DFT results

We ran rev-vdW-DF2 on Ga substituting for Al in Cu2Sb-type MnAlGe (space group P4/nmm) (1 in 8) and found that its near-Fermi-level density of states (DOS, window half-width ≈ 0.4 eV) is 0.539 states/eV per atom, its spin polarization ratio near the Fermi energy is -17.90 %, its total magnetization of the cell is 16.42 μB and its largest atomic spin magnetic moment is 2.096 μB.
We ran r²SCAN+rVV10 on Nb7BaO9 (space group P4/mmm) and found that its near-Fermi-level density of states (DOS, window half-width ≈ 0.4 eV) is 0.248 states/eV per atom.